At the HSE06 hybrid DFT level, Mg on Si's site in beta-Si3N4 (space group P63/m) shows a ZPL energy for electron capture by the -1 charge state of 4.36 eV, a Franck–Condon relaxation energy on electron trapping by the -1 charge state of 0.89 eV, an average phonon energy for electron capture in charge state -1 of 92 meV, a Huang–Rhys factor (lower bound) for electron capture in the -1 charge state of 9.7, a classical energy barrier to non-radiative electron capture by the defect in charge state -1 of 3.36 eV and a free-to-bound emission peak (radiative electron capture, initial q = -1) of 3.47 eV.